Calculated properties

PBEsol predicts that WMoO6 [P4/mmm] has an atomic volume of 13.6 Å³ per atom.
PBEsol gives Ru4Pt2NiAl7 [P4mm] (-2.4% [110] uniaxial strain) a density of states within about 0.4 eV of the Fermi energy of 0.452 states/eV per atom, a strain energy per atom of 7.363 meV/atom and a uniaxial normal stress (compression negative) of -7.456 GPa.
PBEsol predicts that rutile-type CrO2 (-0.8% isotropic strain within the (110) plane) has a magnetic moment of 0.67 μ_B/atom. Experimentally, unstrained CrO2 (P42/mnm) has a saturation moment per atom of 0.653 μB (powder).
LDA gives PbMoS2Se2 [Cm] an atomic volume of 21.8 Å³ per atom.
SevenNet-0 (machine-learned potential) predicts that Sr3Zr2O7 [I4/mmm] has an E_form of -3.15 eV per atom.
LDA gives Hf2Ag [I4/mmm] (+3% isotropic strain within the (001) plane) (remark: doubtful: differences from other cells or methods may come from unequal k-meshes, smearings or other settings) a lowest zone-center optical phonon frequency (negative if imaginary) of 110.6 cm⁻¹.
LDA predicts that Ge4SSe3 [Pm] has a mh* (harmonic average over directions) of 0.354 m_0.
optB88-vdW gives NbMo2ReS8 [Imm2] an atomic volume of 18.7 Å³ per atom.